Computed values

1. C2 N1 Y2 Zr1 (space group C2/m, #12): r²SCAN crystal density 5.793 g/cc, average nearest-neighbor distance ⟨d_NN⟩ 2.404 angstrom, a-axis length 18.23 angstrom, b-axis lattice constant 3.433 angstrom, cell parameter along the c axis 5.945 angstrom, conventional unit cell angle β 108.9 degrees
2. Fr4 S5 Se1 (space group Cm, #8): PBEsol (remark: doubtful) direction-averaged optical dielectric constant 4.536, static refractive index n(0) averaged over directions 2.130
3. CaBi2S2O2 (space group Cm): r²SCAN mean bond length at the O site for 3-fold coordination 2.286 angstrom, mean bond length at the S site for 3-fold coordination 2.727 angstrom
4. Cd1 Mg1 Se2 Te1 Zn1 (space group C2, #5): PET-MAD-S 1.6 (machine-learned potential) incompressibility 47 GPa
5. PdAu2Zn (space group I-4m2): BEEF-vdW frequency of the lowest Γ-point optical mode (negative values denote imaginary frequencies) 84.36 cm^-1
6. zinc-blende aluminum nitride, (001)-plane biaxial strain: +1%: SCAN ΔE vs. the undeformed cell 1.992 meV/atom, average of the two in-plane principal stresses (tension taken as positive) 3.068 GPa
7. Ir2 Mn1 (space group Cmmm, #65), uniaxial [010] strain of +3.6%: SevenNet-l3i5 (machine-learned potential) (remark: without LO-TO splitting) top zone-centre optical mode 262 cm^-1
8. Al2 As2 Ga1 P1 (space group I-4m2, #119), uniaxial ε_[001] = +2%, ε_⊥ = 0: r²SCAN average nearest-neighbor distance ⟨d_NN⟩ 2.434 angstrom, shortest center-to-vertex distance in the P coordination polyhedron 2.408 angstrom, longest P–X distance (X = first-shell neighbor) 2.408 angstrom
9. HgIn4P4S (space group R3m): PBEsol formation energy per atom -0.2 eV per atom
10. Al1 Ga1 Nb2 Sb2 (space group P-4m2, #115): LDA formation energy per atom -0.3 eV per atom
11. Pb1 Rb2 S4 Zn2 (space group C2/m, #12): mTASK electron effective mass 0.49 mₑ
12. Ba2 Cu1 Li1 P2 (space group P-6m2, #187): PET-MAD-S 1.6+D3(BJ) (machine-learned potential) incompressibility 52 GPa